Calculated properties

## Si-site C at the coincidence heterointerface of NiSi$_{2}$(111) (Si termination) with TaN(0001) (WC prototype, Ta termination), solute coverage 1 atom per 0.88 nm², 7:12 coincidence cell, 10.9° rotation, TaN strained -1% and -1%
DFT-PBEsol results
remark: not checked against measurements; an idealized interface, with no sites tried inside the TaN
segregation energy from its most stable form, off the lattice sites beside an empty Si site, in bulk NiSi2 (negative if bound) (most stable site): -2.35 eV

## hydrogen loss from adsorbed Si$_{3}$H$_{8}$ (Si$_{3}$H$_{8}$* → SiH$_{3}$SiH$_{2}$SiH$_{2}$* + H*) on the Si-terminated C54-TiSi$_{2}$(111) slab carrying 10.3 preadsorbed CH$_{3}$/nm², surface cell area 1.36 nm²
optB88-vdW//rev-vdW-DF2 results
remark: the same calculation in rev-vdW-DF2 missed its lab check on clean surfaces' barriers; the layer has a lower arrangement that the search missed; the surface itself rearranges; the layer rearranges into a lower form than its reference; may include a further rebuilding of the surface; the barrier may be too low, as DFT didn't follow the whole path
E$_{TS}$ − E(gas-phase reactant): 1.26 eV

## Pd2Si (P-62m), Fe2P-type structure, in shear on (01-10) along [0001], other stresses relaxed
DFT-r2SCAN results
stiffness of the softest long-wavelength acoustic mode at a shear strain of 7%: 17.9 GPa

## WSi$_{2}$ (I4/mmm, No. 139), freestanding nanowire (growth direction [110], diameter 2 nm), 106 atoms per unit cell, composition W$_{36}$Si$_{70}$
PBEsol on rescaled r2SCAN geometries results
remark: not checked against measurements
energy per atom relative to the bulk crystal at 0 K (excess atoms referenced to W metal): 0.469 eV/atom
0 K surface excess energy per nominal area with a metallic W reservoir for off-stoichiometric atoms: 2.80 J/m2

## amorphous Ga-Zn oxide (Ga:Zn = 2:1), Ga atom (bonded to 5 O; 3.58 Å from the defect) at interstitial H (charge -1; as H on metal; nearest metals Ga at 1.5 Å, Ga at 3.3 Å, Zn at 3.3 Å, Ga at 3.3 Å and Ga at 3.4 Å)
DFT-r2SCAN results
remark: not checked against measurements; a learned potential made the glass; usually not the lowest form at this charge; includes a lasting rearrangement of the glass; without the cell's charged background, about 0.2 eV higher per unit of positive charge; with the core hole its sign may differ
initial-state Ga 1s binding energy relative to the average for gallium in the defect-free film: -0.25 eV
initial-state gallium 1s core-electron binding energy minus that of the same atom without the defect: 0.24 eV

## exchange reaction WOF$_{4}$(g) + Al(C$_{2}$H$_{5}$)$_{3}$(g) → WO(C$_{2}$H$_{5}$)F$_{3}$(g) + Al(C$_{2}$H$_{5}$)$_{2}$F(g)
ωB97M-V//ωB97X-D3(BJ) results
κ$_{Eck}$ at 100 °C for the highest-lying TS: 1
κ$_{Eck}$ at 200 °C for the highest-lying TS: 1
κ$_{Eck}$ at 300 °C for the highest-lying TS: 1
κ$_{Eck}$ at 400 °C for the highest-lying TS: 1

## c-In$_{2}$O$_{3}$, interstitial O adjacent to a substitutional Ga impurity at the In site, charge +1, spin 1/2, on the In site with 6 O at a mean 2.19 Å, about C1 symmetry, nucleus: O with 1 O at 1.32 Å, 1 Ga at 2.01 Å and 1 In at 2.43 Å, part of the defect and with the most spin
r2SCAN on HSE06 geometries results
remark: in a test radical the isotropic part was over 25% off the all-electron value
isotropic part of the ¹⁷O hyperfine tensor: -72.6 MHz
¹⁷O anisotropic HFCC A$_{aniso}$ (A∥ = A$_{iso}$ + 2A_aniso): -93.0 MHz

## gaseous Nb(O)H2, name: dihydridooxoniobium
binary-encounter-Bethe (BEB) theory on G0W0 levels//ωB97X-D3(BJ) results
remark: not checked against measurements
total electron-impact ionization cross section at 10 eV: 0.144 Å²
total electron-impact ionization cross section at 12 eV: 0.529 Å²
total electron-impact ionization cross section at 15 eV: 1.79 Å²
total electron-impact ionization cross section at 20 eV: 3.70 Å²
total electron-impact ionization cross section at 30 eV: 5.90 Å²
total electron-impact ionization cross section at 50 eV: 7.48 Å²